First-principles data

Formula, Symmetry, Case, Functional, Remark, Result
In5GaAs2Sb4, C2, -, PET-OMAD-S (machine-learned potential), -, bulk modulus K 45 GPa
Mg5Zn, #155, -, DFT (PBEsol), -, ρλ along the c-axis 10.33 10⁻¹⁶ Ω m²
NaAgF2, #11, +1% strain applied along the [100] axis, hybrid DFT (HSE06), -, calculated minimum direct energy gap 3.197 eV
YCo2P2, #139, -2.4% isotropic strain within the (100) plane, SevenNet-l3i5 (machine-learned potential), without LO-TO splitting, top zone-centre optical mode 407 1/cm